First-principles data

Compound  Symmetry  System  Theory  Remark  Result
rhombohedral Mg2AuN  No. 160  -  r²SCAN  -  electronic density of states near the Fermi level (within about 0.2 eV) 0.147 states/eV per atom
tetragonal MgNi2Al  No. 123  +0.75% strain applied along the [110] axis  mBEEF  -  electronic density of states near the Fermi level (within about 0.2 eV) 0.522 states/eV per atom; average Fermi velocity 5.012 10⁵ m/s; strain-induced change in total energy 0.420 meV/atom; axial stress under uniaxial loading (tensile positive) 1.619 GPa
tetragonal YScTa  No. 107  -  optB88-vdW  -  electronic density of states near the Fermi level (within about 0.2 eV) 1.194 states/eV per atom; average Fermi velocity 2.721 10⁵ m/s
tetragonal Nd2BiO2  No. 139  -  PBEsol  -  electronic density of states near the Fermi level (within about 0.2 eV) 2.259 states/eV per atom; spin polarization near the Fermi level 93.58 %; maximum local spin moment 2.912 μ_B
orthorhombic MoRu3Al2  No. 65  -  WC  -  electronic density of states near the Fermi level (within about 0.2 eV) 0.360 states/eV per atom
orthorhombic ZrRuCuZn  No. 47  -  SG4  -  electronic density of states near the Fermi level (within about 0.2 eV) 0.682 states/eV per atom; average Fermi velocity 3.760 10⁵ m/s
trigonal RuCo2Ag  No. 156  at p = 3 GPa  PBEsol  -  electronic density of states near the Fermi level (within about 0.2 eV) 0.899 states/eV per atom; average Fermi velocity 3.272 10⁵ m/s; spin polarization near the Fermi level -4.45 %; maximum local spin moment 1.713 μ_B
MgZr3C  Pm-3m  -  MS2  -  electronic density of states near the Fermi level (within about 0.2 eV) 0.504 states/eV per atom
tetragonal LaNiGe  No. 109  at the lattice parameters of LaIrGe  revTPSS  -  electronic density of states near the Fermi level (within about 0.2 eV) 0.836 states/eV per atom
tetragonal Mo4PdSi5  No. 123  at the lattice parameters of Ru4PdSi5  vdW-DF-C09  doubtful  electronic density of states near the Fermi level (within about 0.2 eV) 0.890 states/eV per atom
orthorhombic MgCuZn2  No. 65  -  HSE06  -  electronic density of states near the Fermi level (within about 0.2 eV) 0.279 states/eV per atom; average Fermi velocity 11.63 10⁵ m/s
trigonal Ge3S2Se4  No. 164  -  BEEF-vdW  -  electronic density of states near the Fermi level (within about 0.2 eV) 0.220 states/eV per atom
rhombohedral Rh3In2S2  No. 166  -  LDA  -  electronic density of states near the Fermi level (within about 0.2 eV) 0.479 states/eV per atom
tetragonal LuCoBN  No. 129  at the lattice parameters of YCoBN  r2SCAN+rVV10  -  electronic density of states near the Fermi level (within about 0.2 eV) 0.226 states/eV per atom
orthorhombic Nb2CSi  No. 31  -  HSE06  -  electronic density of states near the Fermi level (within about 0.2 eV) 0.261 states/eV per atom
tetragonal BaGe3Si  No. 107  -  PBEsol+SOC  -  electronic density of states near the Fermi level (within about 0.2 eV) 0.400 states/eV per atom
tetragonal AuCu2SbS4  No. 121  -  r2SCAN+SOC  -  electronic density of states near the Fermi level (within about 0.2 eV) 0.092 states/eV per atom
cubic HfNbF6  No. 225  -  PBEsol+SOC  doubtful: a missing or small moment may come from starting with too little spin, or none  electronic density of states near the Fermi level (within about 0.2 eV) 1.217 states/eV per atom
Ti2CrMn2Fe  C2/m  on the lattice of Zr2CrMn2Fe  r2SCAN+rVV10  doubtful  electronic density of states near the Fermi level (within about 0.2 eV) 0.919 states/eV per atom; spin polarization near the Fermi level -21.82 %; maximum local spin moment 3.338 μ_B
orthorhombic VMoSiGe  No. 25  -  LDA  -  electronic density of states near the Fermi level (within about 0.2 eV) 0.655 states/eV per atom
tetragonal HfAg2  No. 129  -  HISS  doubtful  electronic density of states near the Fermi level (within about 0.2 eV) 0.227 states/eV per atom
tetragonal CoNiAl2  No. 123  at the lattice parameters of CoNiZn2  HSE06  -  electronic density of states near the Fermi level (within about 0.2 eV) 0.204 states/eV per atom; spin polarization near the Fermi level 12.26 %; maximum local spin moment 1.349 μ_B
tetragonal FePdP  No. 129  -  PBEsol  -  electronic density of states near the Fermi level (within about 0.2 eV) 0.979 states/eV per atom; GH 60.28 GPa; isotropic Young's modulus in the Voigt–Reuss–Hill (VRH) scheme 164.8 GPa; c11 288.2 GPa; c12 130.0 GPa; c13 175.2 GPa
cubic ScZrF6  No. 225  -  PBEsol  -  electronic density of states near the Fermi level (within about 0.2 eV) 0.577 states/eV per atom; GH 33.46 GPa; isotropic Young's modulus in the Voigt–Reuss–Hill (VRH) scheme 89.57 GPa; c11 244.7 GPa; c12 16.36 GPa; c44 9.76 GPa